First-principles data

Os on C's site in C (space group Fd-3m) (charge +1, spin 1/2, about D2d symmetry, nucleus: C with 4 C at 1.54 to 1.56 Å, 2.97 Å from the atom with the most spin, mean of 8 alike) was studied in PBEsol on HSE06 geometries (remark: not a gapped ground state in this method), where its carbon-13 contact hyperfine coupling equals -0.93 MHz, its ¹³C anisotropic hyperfine parameter b (A∥ = a + 2b) equals 0.38 MHz and its net spin within the atom's Voronoi cell equals 0.001 electrons. Within DD-PBE0 on HSE06 geometries, a pair made of carbon-site sulfur and silicon-site vanadium in 4H-silicon carbide (4H polytype, charge +1, spin 1, on the quasi-cubic site of C and the quasi-cubic site of Si, about C3v symmetry, nucleus: C with 3 Si at 1.84 to 1.85 Å and 1 V at 1.98 Å, 1.98 Å from the atom with the most spin, mean of 3 alike) is found to have a carbon-13 contact hyperfine coupling of -9.90 MHz, a ¹³C anisotropic hyperfine parameter b (A∥ = a + 2b) of 1.60 MHz and a net spin within the atom's Voronoi cell of 0.007 electrons.